| crystal | space group | method | remark | result |
|---|---|---|---|---|
| cubic Zr3Rh | Pm-3n | PET-OMat-S (machine-learned potential) | without LO-TO splitting | highest optical phonon frequency at Γ 233 1/cm |
| monoclinic LuGaCl6 | C2 | HSE06+D3 | - | average volume per atom 27.0 A^3/atom |